First-principles data

With PBEsol, we obtain for Ge₃Si₂C (Cm, No. 8) (at 3 GPa) a volume of 17.1 Å³ per atom.